{"formula": "the reaction CH3CH2CH3* → CH3CH2CH2* + H* on Pt(111)", "xc": "harmonic transition-state theory on RPBE//rev-vdW-DF2", "log10 of the backward rate constant in site⁻¹ s⁻¹ at 300 °C and unit coverages": 6.6, "log₁₀ of the surface reaction probability per collision from the gas phase at 300 °C": -12.7}
{"formula": "the reaction SiH3CH3* → CH3* + SiH3* on Ni-terminated δ-Ni2Si(100) (axes b < a < c) precovered with 13.4 Si per nm²", "case": "1.05 nm² cell", "xc": "harmonic transition-state theory on RPBE//rev-vdW-DF2", "remark": "the surface itself rearranges", "log10 of the backward rate constant in site⁻¹ s⁻¹ at 300 °C and unit coverages": -14.0, "log₁₀ of the surface reaction probability per collision from the gas phase at 300 °C": -19.9}